Computed values

At the MS-PBEl level, KAlS$_{2}$ (potassium aluminum sulfide) (space group #15) shows a hole mass (harmonic mean over directions) of 2.507 m_e.
At the PET-OMat-S+D3(BJ) (machine-learned potential) level, a sheet of W2S3Se (space group Cm) (1 layer) shows a cleavage energy of 0.53 J/m².
At the HSE06+D3 level, a free-standing 2D crystal of ordered HfS$_{1.5}$Te$_{0.5}$ (space group #12) (layer number N = 1) shows a cleavage energy of 0.24 J/m².
According to r2SCAN, C substituting for S (C$_{S}$) in As1 Cu3 S4 (space group #215) (1 out of 16) has a density of states within about 0.4 eV of the Fermi level of 0.383 states/eV per atom.
According to PBEsol, the Ta-Ru-Co compound Ta$_{4}$Ru$_{5}$Co (space group #12) has a calculated band gap of 0.00 eV.
At the r2SCAN level, the (11$\bar{2}$0) surface plane of Sr-Mg-Zn compound SrMgZn$_{2}$ (space group #166) (thickness t = 6.9 Å) shows a density of states within about 0.2 eV of the Fermi level of 0.726 states/eV per atom.
According to SOGGA, Cd substituting for Zn in Zn4SnGeO8 (space group I-4m2) (1 in 8) has a calculated widest gap near the Fermi level of 0.744 eV and a calculated gap between filled and empty levels of 0.744 eV.
According to PBEsol, the (101) surface plane of Br1 K3 O1 (space group #127) (thickness t = 10.6 Å) has a calculated smallest direct gap of 0.675 eV.
At the N12 level, the Nb-Fe compound Nb$_{8}$Fe (space group #69) shows a density of states within about 0.2 eV of the Fermi level of 1.013 states/eV per atom.
At the r2SCAN level, the (11$\bar{2}$0) surface plane of Ir-Zn-In compound IrZnIn$_{2}$ (space group #194) (thickness t = 11.1 Å) shows a density of states within about 0.2 eV of the Fermi level of 0.358 states/eV per atom.
At the PBEsol level, ScPdAg (space group Cmcm) shows a density of states within about 0.4 eV of the Fermi level of 0.466 states/eV per atom.
At the r2SCAN+SOC level, the (110) surface plane of Ti-Ta compound TiTa$_{2}$ (space group #139) (thickness t = 9.3 Å) shows a surface energy of 2.30 J/m².
At the PBEsol level, Ag1 Ga1 Hg2 S3 Se1 (space group #8) shows a volume of 24.0 Å³ per atom.
According to r2SCAN, KAg$_{3}$Cl$_{6}$ (potassium silver chloride) (space group #65) has a volume of 25.8 Å³ per atom.
At the HSE06 level, the neutral Te vacancy (V$_{Te}$) (4-fold site) in CsLaCdTe$_{3}$ (cesium lanthanum cadmium telluride) (space group #63) (36-atom host supercell) shows a calculated widest gap near the Fermi level of 2.044 eV and a calculated gap between filled and empty levels of 2.044 eV.
At the HSE06 level, TaW4Mo (space group P21/m) shows a density of states within about 0.4 eV of the Fermi level of 0.315 states/eV per atom.
According to HISS, the neutral K vacancy (V$_{K}$) in KHfO$_{3}$ (potassium hafnium oxide) (space group #12) (40-atom host supercell) has a calculated widest gap near the Fermi level of 4.886 eV, a calculated gap between filled and empty levels of 0.127 eV, a net spin moment of the cell of 1 μB and a largest spin moment on one atom of 0.202 μB.
According to r2SCAN, Pb substituting for Al (Pb$_{Al}$) in Al1 As5 Ga5 Sb1 (space group #6) (1 out of 4) has a lattice constant a of 7.087 Å, a lattice constant b of 4.087 Å, a lattice constant c of 10.03 Å, a mean distance from the doped site to its 4 nearest neighbours of 2.768 Å and a change in volume per atom of 1.999 %.
According to PBEsol+D3(BJ), a neutral Bi vacancy (site 2 of 2) in InBi4Se7 (space group P-3m1) (36-atom cell) (remark: doubtful: the average over energy may be far from the value at the Fermi level itself, and can even change the other way) has a density of states within about 0.4 eV of the Fermi level of 0.431 states/eV per atom.
According to r2SCAN, the (10$\bar{1}$0) surface plane of Al2 B3 Ga1 N6 (space group #157) (thickness t = 8.6 Å) has an ionization potential of 5.32 eV.
At the r2SCAN level, Zn substituting for Au (site 3 of 3) in Ca2Au4Ga3Sn (space group C222) (1 in 12) (remark: doubtful) shows a substitution energy of 0.68 eV.
According to r2SCAN, Se substituting for S (site 3 of 3) in La3TiAlS7 (space group P63) (1 in 14) has a substitution energy of 0.36 eV.
At the PBEsol level, the (100) surface plane of Pd-Ni compound PdNi$_{2}$ (space group #71) (thickness t = 6.5 Å) shows a mean distance to the nearest neighbour of 2.439 Å, a distance between the film's outermost nuclei of 5.229 Å and a shortest distance between two atoms of 2.402 Å.
At the PBEsol level, the (11$\bar{2}$0) surface plane of La$_{2}$RuSi (lanthanum ruthenium silicide) (space group #160) (thickness t = 10.4 Å) shows a work function of 3.21 eV.
According to HSE12s, a (001) thin film of Nb-Co compound Nb$_{2}$Co$_{7}$ (approximately 12 Å thick) has a density of states within about 0.2 eV of the Fermi level of 0.332 states/eV per atom, a spin polarisation near the Fermi level of 30.05 % and a largest spin moment on one atom of 2.229 μB.
According to r2SCAN+SOC, Pb substituting for Sb (Pb$_{Sb}$) in Hf$_{6}$IrSb$_{2}$ (hafnium iridium antimonide) (space group #157) (1 out of 6) has a density of states within about 0.4 eV of the Fermi level of 0.625 states/eV per atom.
At the r2SCAN+rVV10 level, the Y-Pd-In-Al compound Y$_{3}$PdIn$_{2}$Al$_{3}$ (space group #157) shows a density of states within about 0.4 eV of the Fermi level of 0.297 states/eV per atom.
According to PET-OMAD-S+D3(BJ) (machine-learned potential), ordered RhAl$_{0.125}$Ga$_{0.875}$ (space group #146) has a bulk modulus of 198 GPa.
At the r2SCAN+rVV10 level, Pt substituting for Ag (site 3 of 5) in Ag5In3 (space group P3m1) (1 in 20) (remark: doubtful: it includes the strain energy of another functional's geometry) shows a substitution energy of 0.09 eV.
At the PET-MAD-S 1.6 (machine-learned potential) level, the (11$\bar{2}$0) surface plane of SrAuAs (strontium gold arsenide) (space group #194) (thickness t = 6.7 Å) shows a surface energy of 0.79 J/m².
According to r2SCAN, the (100) surface plane of SrMoNiP$_{2}$ (strontium molybdenum nickel phosphide) (space group #119) (thickness t = 3.9 Å) (remark: doubtful: differences from other cells or methods may come from unequal k-meshes, smearings or other settings) has a largest spin moment on one atom of 1.358 μB.
At the LDA level, Ga2Al5SiP2Sb6 (space group Cm) (middle pair) (remark: doubtful: it includes the strain energy of another functional's geometry) shows an interaction energy of the pair (negative for attraction) of -0.012 eV.